formula	space group	case	functional	long-wavelength refractive index (mean over directions)
LaYAl2O6	R32	+3.6% uniaxial strain along [11-20]	PBEsol	2.123